First-principles data

With HISS, we obtain for Zn3Al (R-3m) (remark: doubtful: the k-mesh, or the interpolation on it, may be too coarse; without LO-TO splitting) a top zone-centre optical mode of 287 cm-1.
Calculations on In2RbCsCl6 (Cm) with DSH yield a calculated Eg^dir of 6.122 eV.
With r2SCAN+SOC, we obtain for ScOBr (P4/nmm) a calculated band gap of 3.81 eV.
With DFT (PBEsol), we obtain for SnSbAsO6 (P312) (remark: without LO-TO splitting) a top zone-centre optical mode of 649 cm-1.
Calculations on Fe2PbI6 (C2/m) with BEEF-vdW yield a largest local magnetic moment (spin contribution) of 3.401 μ_B.
Calculations on Zn2Ag4Si2Se3S5 (P1) (uniaxial [100] strain of +3%) with r2SCAN0 yield a calculated band gap of 3.41 eV.
Calculations on AuInAt4 (I-4) (on the lattice of AgInAt4) with PET-MAD-S 1.6 (machine-learned potential) yield a softest optical mode frequency at q = 0 (negative if unstable) of 14.11 cm-1.
With PET-OMat-S (machine-learned potential), we obtain for Sn2Pb3SeTe4 (R-3m) (+1.6% isotropic strain within the (11-20) plane) a mean atomic volume of 34.0 Å³/atom.